DFT results

Formula, Functional, Remark, Result
amorphous Ge33Se56.3S10.7, r2SCAN+D3, a learned potential made the glass, formation energy per atom (ΔEf) -0.199 eV atom⁻¹
amorphous Al83Lu12Si5 oxide, r2SCAN with HSE06's shift, a learned potential made the glass, calculated optical band gap (Tauc) 5.68 eV; refractive index (633 nm) 1.697